First-principles data

[GGA-PBEsol] tetragonal AsGa2N [No. 115], neutral gallium-on-arsenic antisite defect, pure-element reservoirs, 32-atom supercell: formation energy = 1.06 eV
[GGA-PBEsol] monoclinic aluminum selenide (Al2Se3) [No. 9], tellurium-for-selenium substitution (site 1 of 3), 1 out of 18: theoretical widest DOS gap near the Fermi level E_F = 1.437 eV, theoretical occupied-unoccupied gap = 1.437 eV [measured: undoped Al2Se3 (α, monoclinic, Cc): band gap = 3.1 eV]
[GGA-PBE] monoclinic CrHV (010) surface [No. 8], 7.2 Å thick (remark: doubtful): work function φ = 3.87 eV
[HSE06 hybrid DFT] rhombohedral BiGeSbTe4 [No. 160]: theoretical bandgap energy = 0.42 eV [measured: BiGeSbTe4 (trigonal, R-3m): band gap = 0.2 eV]
[GGA-PBEsol] rhombohedral CoNiSi2Ta2 [No. 160], neutral nickel-on-silicon antisite defect (next to 3 Co and 1 Ni), pure-element reservoirs, 24-atom supercell: formation energy = 0.39 eV
[GGA-PBEsol] trigonal Cs4I8In3Tl [No. 164] (remark: doubtful: it includes the strain energy of another functional's geometry): alloy formation enthalpy from the P-3m1 parent compounds CsTlI2 and CsInI2 = 0.069 meV/atom
[r2SCAN meta-GGA] TiGeSi [C2/c], (001) surface, 6.5 Å film: work function φ = 3.97 eV
[PBE+D3(BJ)] BiSbSeTe2 [P1], neutral Bi vacancy (next to 2 Se and 4 Te), 30-atom cell: average outward displacement of the defect's nearest neighbors = -0.091 Å, maximum host-atom displacement = 0.363 Å